{"formula": "PdV₄", "sg": "No. 69", "case": "P = 12 GPa", "xc": "DFT-PBEsol", "volume per atom [A^3/atom]": 12.6}
{"formula": "Sr5Bi2OSe", "sg": "P4/mmm", "xc": "DFT-r2SCAN", "formation enthalpy [eV atom⁻¹]": -1.82}